Computed values

Ba2SrTeO6 (R-3) / hybrid DFT (HSE06) / calculated widest DOS gap near the Fermi level E_F: 5.280 eV / calculated E_LUMO − E_HOMO: 5.280 eV
Pd8Ga2Ge (Immm), neutral O interstitial, 33-atom cell / hybrid DFT (HSE06) / DOS within ~0.4 eV of E_F: 0.269 states/eV per atom
BeHg5Te6 (Cm), Ga dopant on a Hg site (site 1 of 3), 1 of 15 replaced / r2SCAN+D3(BJ)-ATM / energy of substitution: 0.22 eV
Ag2TeSe4 (Pbam), As dopant on a Se site (2-fold site), 1 of 16 replaced / hybrid DFT (HSE06) (remark: doubtful: the cells may differ in a second way, such as a distortion that only some of them made, so their differences needn't come from the stated change) / DOS within ~0.4 eV of E_F: 0.278 states/eV per atom